{"formula": "free monolayer of h-BN", "case": "one impact of a neutral 15 eV Ar atom, incident along the normal, on a line that passes 0.71 Å from B at the top and 0.73 Å from N at the top, slab at 0 K, depths below the host's highest atom, negative above it", "xc": "r²SCAN molecular dynamics", "remark": "one trajectory, not a mean", "distance between the projectile and the closest atom at time 1.3 fs [angstrom]": 3.51, "distance between the projectile and the closest atom at time 8.9 fs [angstrom]": 2.88, "distance between the projectile and the closest atom at time 16.6 fs [angstrom]": 2.28, "distance between the projectile and the closest atom at time 26.4 fs [angstrom]": 1.75, "distance between the projectile and the closest atom at time 28.2 fs [angstrom]": 1.70, "distance between the projectile and the closest atom at time 65.7 fs [angstrom]": 2.95}
{"formula": "a-In-Ga-O (cation ratio In:Ga = 2:1)", "case": "O atom (bonded to 3 Ga at 1.83 to 2.22 Å), quenched structure 6, no defects", "xc": "LAK on r²SCAN geometries", "remark": "such values missed their lab check; a learned potential made the glass", "C_Q(¹⁷O) [MHz]": 4.87}
{"formula": "additional C atom in a-Ta75Si25", "case": "in one cell, at the highest saddle of the easiest endless path, with nearby atoms Si 2.02, Ta 2.05, Ta 2.06, Ta 2.13, Ta 2.45 Å away, without zero-point energy", "xc": "RPBE on rescaled r²SCAN geometries", "remark": "not checked against measurements; for H in metallic glasses such barriers are mostly above the measured ones; a learned potential made the glass", "EP per atom, from diamond [eV]": 0.70, "diffusion activation energy ED [eV]": 2.42}
{"formula": "atomic hydrogen adsorbed on the Si-terminated (111) surface of NiSi2 with 7.8 preadsorbed chlorine atoms per nm²", "case": "simulation cell of 1.15 nm² in the surface plane", "xc": "RPBE//rev-vdW-DF2", "remark": "the same calculation in rev-vdW-DF2 missed its lab check on clean surfaces", "E_f [reference species: H2(g)] [eV]": 0.27, "adsorption energy difference from the bare surface (positive if weaker) [eV]": 0.49}
{"formula": "unmodified tungsten (110)", "case": "ordered monolayer of the carboxylic acid C7H5F9O2 (R-COOH → RCOO* + ½ H2, R = 1H,1H,2H,2H-perfluorohexyl), surface density 3.54 molecules per nm², 1 in each cell", "xc": "optB88-vdW on rev-vdW-DF2 geometries", "remark": "not checked against measurements; noisy by about 0.05 eV", "work function of the bare surface [eV]": 5.06}
{"formula": "amorphous In-Ga-Zn oxide (In:Ga:Zn = 2:3:1)", "case": "O atom (neighbours Ga at 1.81 Å (which has 4 O), In at 2.11 Å (5 O), In at 2.18 Å (5 O)), defect-free, quenched sample 7, 1 eV broadening, energy scale calibrated to ZnO's measured peak", "xc": "LAK with a full core hole on r²SCAN geometries", "remark": "not checked against measurements; a learned potential made the glass", "cross section at the 1st of 3 maxima in the O K-edge NEXAFS spectrum [Mb]": 0.98, "absolute height of the 2nd of 3 peaks in the oxygen K-edge absorption spectrum [Mb]": 0.75, "oxygen K-edge X-ray absorption cross section at peak 3 of 3 [Mb]": 0.36}
{"formula": "gaseous Ti(SiH3)(CH3)2Cp", "xc": "ωB97X-D3(BJ)", "electric dipole moment [D]": 2.84}
{"formula": "ordered Sc0.125Al0.875N", "sg": "No. 8", "case": "point defect Br_N, ordered alloy, Wyckoff position 2a, coordinated by 4 Al at an average distance of 1.94 Å", "xc": "DD-RSH-CAM", "(2+/0) charge transition level above the VBM [eV]": 5.60, "(2+/0) charge transition level below the CBM [eV]": 0.40}
{"formula": "hexagonal GaN", "case": "F_i-Mn_Ga associate, charge +2, spin 1/2, about Cs symmetry, nucleus: Ga with 4 N at 1.93 to 1.99 Å, 3.19 Å from the atom with the most spin, mean of 2 alike", "xc": "r²SCAN on HSE06 geometries", "remark": "may be spin-contaminated; the isotropic part lacks core polarization; in a test radical the isotropic part was over 25% off the all-electron value", "isotropic hf interaction constant a of ⁶⁹Ga [MHz]": 51.2, "dipolar hyperfine coupling T(⁶⁹Ga) (A∥ = A_iso + 2T) [MHz]": 4.25}
{"formula": "bilayer of GaSe-type Ga2SeTe (Se-Ga-Ga-Te from the bottom) on GaSe-type Ga2SeTe (Te-Ga-Ga-Se from the bottom) with its upper layer shifted 1/6 of the cell's long diagonal from AbbA AccA stacking", "case": "sites lettered from the bottom, anions in capitals, AbbA BaaB is at 1/3", "xc": "r²SCAN+rVV10", "remark": "not checked against measurements", "energy difference from the AbbA BaaB stacking [meV per unit cell]": 48.94, "van der Waals gap (distance between facing atomic planes) [angstrom]": 3.666}
{"formula": "CH3CH2CH2CH2* dissociation to CH3CH2CH2CH* + H* on the CoSi2(110) surface exposing both Co and Si", "xc": "RPBE//rev-vdW-DF2", "remark": "not checked against measurements", "reaction energy with each species adsorbed separately [eV]": 0.15}
{"formula": "the reaction TiBr4* → TiBr3* + Br* on Al-terminated γ-TiAl(110) precovered with 3.7 CH3CH(CH2)CH3 per nm²", "case": "1.37 nm² cell", "xc": "r²SCAN+rVV10//rev-vdW-DF2", "remark": "the same calculation in rev-vdW-DF2 missed its lab check on clean surfaces' barriers; the surface itself rearranges; the layer rearranges into a higher form than its reference, and a lower one may exist; may include a further rebuilding of the surface; getting through the layer probably has a higher barrier; no saddle, as the path falls straight to the products; the slab's lower magnetic state isn't used", "apparent barrier along the proposed path, referenced to the gas-phase reactant [eV]": -0.43}
{"formula": "SiO2 on Si(001) (model 3)", "case": "O atom (bonded to 2 Si at 1.62 to 1.63 Å with an angle of 137°; 3.5 Å from the defect's centre; 3.0 Å into the amorphous SiO2 from the interface) at a Si dangling bond (backed by three Si, a centre of the Pb family) with added NH2 (charge 0; 0.1 Å into the amorphous SiO2 from the interface) in a stack", "xc": "HSE06 ΔSCF", "remark": "atoms' shifts narrowly missed their lab check; one small model of the interface", "O 1s chemical shift from the average binding energy in the bulk-like region of the amorphous SiO2 in the absence of the defect [eV]": -0.09}
{"formula": "2H-MoSe2 (P63/mmc) with Cl on 6.25% of the Se sites (2.0×10²¹ cm⁻³)", "case": "bulk layered crystal, periodic array of neutral dopants, at the undoped r2SCAN+rVV10 lattice, site symmetry 3m, no spin-orbit coupling", "xc": "TASK on r²SCAN+rVV10 geometries", "remark": "not checked against measurements; another form is close in energy, and other methods may prefer it; its carriers are neither clearly free nor bound", "calculated mean energy of the majority-spin in-gap impurity band above the valence band maximum [eV]": 0.97, "calculated low-energy edge of the spin-majority impurity band (IB) in the forbidden gap, measured from the VB top [eV]": 0.64, "calculated in-gap impurity band (IB) upper edge for majority spin (VBM = 0) [eV]": 1.36, "proportion of majority-spin in-gap impurity band states occupied by electrons [%]": 87, "in-gap IB weight on Cl (majority spin, ↑) [%]": 7, "contribution of the atoms neighboring Cl to the majority-spin in-gap impurity band [%]": 81}
{"formula": "inward diffusion of Cl at the Si-terminated IrSi(011) surface", "case": "axes b < a < c, 1.3 Cl atoms/nm², from its most stable site on the surface to that up to 2.15 Å deep", "xc": "rev-vdW-DF2", "remark": "not checked against measurements; a whole plane shifted sideways, so it may depend on the slab's size; the saddle leads to a state with a displaced host atom", "zero-point-exclusive overall barrier height [eV]": 6.76, "zero-point vibrational energy (ZPVE) correction to the barrier height [eV]": 0, "preexponential factor A at 300 °C [s⁻¹]": 1.1e+12}
{"formula": "diffusion of the interstitial N along the coincidence interface of Al-terminated θ-CuAl2(001) with TiN(001)", "case": "matched at 1:4 surface cells, rotated by 0°, TiN strained by 0.3% and 0.3%", "xc": "DFT-PBEsol", "remark": "the same calculation in r2SCAN missed its lab check; an idealized interface", "segregation energy of the defect from the CuAl2 lattice interior (negative = trapped at the boundary) [eV]": -0.05}
{"formula": "O-site vacancy in 2:1 Sn:Zn amorphous oxide (cation atomic ratio)", "case": "over 12 sampled electron-trap-capable sites, EC − EF = 0 eV", "xc": "HSE06 (relaxed in HSE06)", "remark": "a learned potential made the glass; not checked against measurements", "share of sites most stable in charge state +2 [%]": 83, "share of sites most stable in charge state 0 [%]": 17}
{"formula": "bixbyite In2O3", "sg": "Ia-3", "case": "C on O's site next to Ga on In's site, charge +4, C1 symmetry, further mode above the host's phonon bands: the 3rd highest of 5 calculated, largest on an O with 4 In as neighbours", "xc": "DFT (r2SCAN)", "remark": "the defect has a further local mode, which wasn't calculated", "harmonic vibrational wavenumber [1/cm]": 667}
{"formula": "Al substitution for Hf at the (011) twin boundary in m-HfO2", "case": "q = -1, 1 solute atom per 1.13 nm²", "xc": "DFT (r2SCAN)", "remark": "not checked against measurements; no finite-size charge correction; the two grains differ in potential", "minimum segregation energy over all sites, relative to a substitutional site in bulk HfO2 (negative if bound) [eV]": -1.46}
{"formula": "alpha-Al2O3", "sg": "R-3c", "case": "Ga on Al's site next to Mg on Al's site, charge +1, spin 1, about C1 symmetry, nucleus: O with 3 Al at 1.88 to 2.06 Å and 1 Mg at 2.34 Å, with the most spin", "xc": "DD-PBE0 on HSE06 geometries", "a_iso(¹⁷O) [MHz]": -28.0, "anisotropic ¹⁷O hyperfine coupling constant b (A∥ = a + 2b) [MHz]": -61.0, "CQ(¹⁷O) [MHz]": -13.6, "Voronoi atomic spin population ρ [electrons]": 0.789}
{"formula": "CrF3(01-12) at its fivefold site", "case": "reaction Cr* + 3 F* + 2 Hhfac(g) → Cr vacancy + CrF(hfac)2(g) + 2 HF(g) at a top Cr atom (originally bonded to 5 F), 1.27 nm² cell", "xc": "r²SCAN+rVV10", "remark": "this method missed its lab check on which materials etch; includes a rearrangement of the surface", "net reaction energy per atom removed [eV]": 4.55}
{"formula": "the reaction Ni(iPr-amd)2* → Ni(CH3CH(CH3)NC(CH2)NCH(CH3)CH3)(iPr-amd)* + H* on Ni/Si-terminated NiSi(111) precovered with 3.9 Cl per nm²", "case": "1.54 nm² cell, iPr-amd: N,N'-diisopropylacetamidinate", "xc": "RPBE//rev-vdW-DF2", "remark": "the surface itself rearranges; the layer rearranges into a higher form than its reference, and a lower one may exist; an adsorbed state may be short-lived; the saddle has no imaginary mode on a rigid slab; the search may have missed a lower arrangement of the layer; the reactant is unbound in this method, so this means little", "barrier height from the adsorbed reactant to the transition state [eV]": 1.72}
{"formula": "SiC", "sg": "P63mc", "case": "recoiling Si atom, 4H polytype, on one of the polytype's inequivalent sites, bonded to 4 C, 192-atom cell at 0 K, kicked about 3° off [000-1], 68° from pointing at a bonded neighbour, on a line that passes 0.2 Å from the C atom 3.1 Å ahead", "xc": "r²SCAN molecular dynamics", "peak displacement of the struck atom (35.7 eV recoil) [angstrom]": 2.16, "peak displacement of the struck atom (39.1 eV recoil) [angstrom]": 2.24, "peak displacement of the struck atom (42.8 eV recoil) [angstrom]": 2.31, "peak displacement of the struck atom (51.4 eV recoil) [angstrom]": 2.47, "peak displacement of the struck atom (61.6 eV recoil) [angstrom]": 2.64, "peak displacement of the struck atom (74 eV recoil) [angstrom]": 2.83}
{"formula": "the gas-phase protolysis InCl2F + HF → InClF2 + HCl", "xc": "PBE0-D3(BJ)//ωB97X-D3(BJ)", "ΔH_rxn at 298 K [kJ/mol]": 61.1}